First-principles data

bare GaAs(110) slab, recoil ejection of Ga from the surface, kick 25° from the outward normal at a random open azimuth to the Ga atom, which has 3 Ga-As bonds to the surface and lies 0.66 Å below the highest atom, 1.35 nm² cell at 0 K, one trajectory after a recoil of 6.752 eV by r²SCAN molecular dynamics → site-projected magnetic moment of the Ga (atomic spheres) at 13.66 fs 0.00 μB, site-projected magnetic moment of the Ga (atomic spheres) at 27.91 fs 0.00 μB, site-projected magnetic moment of the Ga (atomic spheres) at 44.15 fs 0.14 μB, site-projected magnetic moment of the Ga (atomic spheres) at 61.7 fs 0.04 μB, site-projected magnetic moment of the Ga (atomic spheres) at 80.5 fs 0.03 μB, site-projected magnetic moment of the Ga (atomic spheres) at 104.86 fs 0.02 μB
bare GaSb(110), recoil ejection of Ga from the surface, kick along the outward normal to the Ga atom, which has 3 Ga-Sb bonds to the surface and lies 0.77 Å below the highest atom, 1.58 nm² cell at 0 K, one trajectory after a recoil of 5.505 eV by r²SCAN molecular dynamics → site-projected magnetic moment of the Ga (atomic spheres) at 121.84 fs 0.00 μB, site-projected magnetic moment of the Ga (atomic spheres) at 143.61 fs 0.00 μB, site-projected magnetic moment of the Ga (atomic spheres) at 173.87 fs 0.11 μB, site-projected magnetic moment of the Ga (atomic spheres) at 208.25 fs 0.16 μB